formula  symmetry  method  remark  alloy formation enthalpy from the Pm-3m parent compounds CsCdF3 and RbCdF3 [meV atom⁻¹]
CsRbCd2F6  #225  LDA  doubtful: it includes the strain energy of another functional's geometry  1.047